rev-vdW-DF2//r2SCAN+rVV10 run on amorphous Si₂N₂O surface with 1.7 NH₂/nm², 3.4 OH/nm² and 3.4 NH/nm², etch step (*NH)(*O)SiF2 + HF(g) + HF(g) → (*O)SiF3···*NH2 + HF(g) (HF adding across the Si-N back bond, with a second HF as the proton's relay; once the site has reacted with 1 HF), reactant geometry at the Si center: r(Si-F) = 1.58, 1.60 Å, r(Si-O) = 1.62 Å, r(Si-N) = 1.68 Å, in-plane cell area 1.18 nm² (remark: not checked against measurements; its edge-sharing tetrahedra may be unusually reactive; one patch of a glass that a learned potential made; one site of one small amorphous model; the surface is metastable, as it has a lower form) finished: ΔE (separated reactants → separated products) = -0.37 eV, energy of reaction from infinitely separated reactants to surface-bound products prior to desorption = -0.96 eV, desorption energy E_des of the volatile product = 0.59 eV
optB88-vdW//rev-vdW-DF2 run on the reaction CH3CHC* → CH2CHC* + H* on Si-terminated IrSi(011) (axes b < a < c) (remark: not checked against measurements) finished: ΔE of reaction with adsorbates at infinite separation = 0.02 eV
optB88-vdW//rev-vdW-DF2 run on bond scission of adsorbed CH₃CCH that gives CH₃CC* and H* on cobalt (0001) (remark: not checked against measurements) finished: ΔE of reaction with adsorbates at infinite separation = 0.24 eV
r2SCAN+rVV10 run on otherwise clean (2×1)-Si(001) with a lone As atom right below the active site, reaction H* + H* → H2(g) (recombinative desorption) at the two atoms of one dimer (Si-H and Si-H), 2.36 nm² supercell (remark: not checked against measurements) finished: reaction energy to the separated products = 2.14 eV, reaction energy with products still adsorbed = 2.09 eV, desorption energy E_des (gaseous product) = 0.06 eV